Within r2SCAN+rVV10, the reaction LaCp3 → C15H14La* + H* (by C-H scission; LaCp3 = tris(cyclopentadienyl)lanthanum) at a full inhibitor layer of aniline (bound by aniline → C6H6N* + ½ H2; 2.7 per nm²) on clean W(110) (1.48 nm² cell) (remark: an unconfirmed saddle; the inhibitors move aside, over an unknown barrier) is found to have a qB(reacting W, TS) from Bader charge analysis of 0.29 e, a qB(reacting C, TS) from Bader charge analysis of -0.38 e and a qB(reacting H, TS) from Bader charge analysis of -0.12 e.